{"compound": "NbAl3", "space_group": "I4/mmm", "system": "titanium at the niobium position (Ti_Nb), chemical potentials bounded by the elemental phases or spontaneous vacancy formation, competing compounds not considered", "method": "PBEsol on r2SCAN geometries", "remark": "not checked against measurements", "heat of solution of bulk titanium at the Nb-rich limit [eV]": 0.14, "heat of solution of bulk titanium at the Al-rich limit [eV]": -1.56}
{"compound": "Ru_i in amorphous W2N", "system": "initially placed in the largest voids and relaxed, averaged over sites", "method": "RPBE on r2SCAN geometries", "remark": "not checked against measurements; a learned potential made the glass; an estimate, as the glass settled further at some sites", "solution energy with respect to elemental bulk Ru [eV]": 0.44}
{"compound": "VC", "space_group": "Fm-3m", "system": "oxygen at an interstitial site (O_i), energetically most favorable site, O dislodges C and takes its place, 6 V and 1 C around O, host C moved off regular sites, for H2O decomposing to dissolved O and free H2", "method": "PBEsol on rescaled r2SCAN geometries", "remark": "not checked against measurements; run without spin, though r2SCAN would give the crystal moments", "dissolution energy neglecting zero-point vibrations [eV]": 2.86, "impurity solution energy after r2SCAN zero-point correction [eV]": 2.63}
{"compound": "Ni_i in amorphous La2Hf2O7", "system": "charge state +3, E_F at midgap, averaged over the lowest-energy site of each cell", "method": "HSE06 on r2SCAN geometries", "remark": "not checked against measurements; a learned potential made the glass", "E_sol (ref. free Ni atom) [eV]": -1.54}
{"compound": "Mo2C", "space_group": "Pbcn", "system": "O trapped at a vacancy of C, O next to 6 Mo, including the vacancy's formation, O taken from O2 gas, removed C referred to the pure element", "method": "PBEsol on rescaled r2SCAN geometries", "remark": "not checked against measurements", "dissolution energy neglecting zero-point vibrations [eV]": -0.75, "impurity solution energy after r2SCAN zero-point correction [eV]": -0.73}
{"compound": "RuSi", "space_group": "Pm-3m", "system": "gold at the silicon position (Au_Si), chemical potentials bounded by the elemental phases or spontaneous vacancy formation, competing compounds not considered", "method": "optB86b-vdW on r2SCAN geometries", "remark": "not checked against measurements; may not be converged with the cell's size", "heat of solution of bulk gold at the Ru-rich limit [eV]": 1.96, "heat of solution of bulk gold at the Si-rich limit [eV]": 2.57}
{"compound": "TiSi2", "space_group": "Cmcm", "system": "palladium at the titanium position (Pd_Ti)", "method": "PBEsol on r2SCAN geometries", "remark": "not checked against measurements", "dissolution energy of Pd with elemental bulk Pd and Ti as reference states [eV]": 2.61}
{"compound": "W", "space_group": "Pm-3n", "system": "Br–vacancy complex, ground-state W vacancy site, 10 W around Br, vacancy formation counted, Br delivered from HBr with H2 by-product", "method": "r2SCAN+rVV10 on rescaled r2SCAN geometries", "remark": "not checked against measurements", "dissolution energy neglecting zero-point vibrations [eV]": 5.48, "impurity solution energy after r2SCAN zero-point correction [eV]": 5.49}